First-principles data

When hexagonal Cl2HLa (space group P63/mmc) is calculated with HSE06, the formation energy with respect to competing phases is -40 meV/atom.
We ran r²SCAN on orthorhombic Sm2Bi intermetallic (space group Pnma) and found that its formation energy per atom is -0.8 eV per atom.
We ran r2SCAN+rVV10 on cubic cesium strontium antimonide CsSr2Sb (space group Fm-3m) (remark: the magnetic order is undecided) and found that its largest local moment is 0.30 μB, its magnetic polarization J is 0.13 T, its magnitude of the spin polarisation of the Fermi-level density of states is 60 % and its lowest energy among non-FM spin configurations, referenced to FM is 2 meV per magnetic atom.
We ran r²SCAN on BaZnPH (space group P4/nmm) and found that its formation energy per atom is -0.8 eV per atom.
When trigonal ordered Ba0.5Sr0.5Ga2H2 (space group P-3m1) is calculated with r²SCAN, the K0 is 48 GPa.
When rhombohedral Ni3Cu intermetallic (space group R-3m) is calculated with r²SCAN, the largest local moment is 0.64 μB, the magnetic polarization J is 0.47 T, the magnitude of the spin polarisation of the Fermi-level density of states is 63 % and the lowest energy among non-FM spin configurations, referenced to FM is 17 meV per magnetic atom.
We ran r2SCAN+U+rVV10 on Rb2MgCrCl6 (space group P4/mmm) and found that its formation energy per atom is -2.0 eV per atom.
We ran HSEsol on GeTe (space group R-3m) and found that its total magnetic moment per atom is 0.0 Bohr magnetons per atom.
We ran r2SCAN+rVV10 on rhombohedral O6Pb2PtTe (space group R3) and found that its total magnetic moment per atom is 0.0 Bohr magnetons per atom.
When monoclinic iron(IV) fluoride (space group P21/c) (element: Li) is calculated with r2SCAN+U, the average Li binding energy at interstitial sites is 6.51 eV per atom, the mean lithium intercalation potential is 6.51 V, the volume expansion upon Li insertion is 4.4 %, the number of Li atoms inserted per formula unit is 1 and the energy of the Li-filled structure relative to competing phases is 1 meV/atom.
We ran r2SCANh on tetragonal HfO6TeZn (space group P42nm) and found that its theoretical VBM–CBM gap is 4.2 eV.
We ran PBE on cubic Pt13Sn3 intermetallic (space group Im-3m) and found that its total magnetic moment per atom is 0.0 Bohr magnetons per atom.